Bi2Sb2Se3Te3 [R3m], -3% biaxial strain in the (0001) plane by PBE+D3(BJ) (remark: doubtful: the gap is so narrow that the bands may be inverted) => mean electron mass 0.13 electron masses
PbZnO2 [P4/nmm], +3% biaxial strain in the (001) plane by LDA => mean electron mass 0.25 electron masses
titania (TiO2) [Fd-3m], -1.5% biaxial strain in the (110) plane by GFN1-xTB (tight binding) => mean electron mass 1.72 electron masses [measured: unstrained TiO2 (anatase, I41/amd): electron mass 1 m_e (smallest effective mass, slightly oxygen-deficient)]
MgZnSe2 [Cm], -0.8% biaxial strain in the (100) plane by r²SCAN => mean electron mass 0.18 electron masses
Ca3MnO4 [P4/mmm] by r²SCAN+rVV10 (remark: not the ground state) => mean electron mass 0.80 electron masses
ScIn3O6 [R3] by PBEsol => mean electron mass 0.27 electron masses
HfSn3O8 [I-42m] by PBEsol => mean electron mass 0.22 electron masses
MgGe2TeO6 [Fm-3m] by r²SCAN => mean electron mass 0.34 electron masses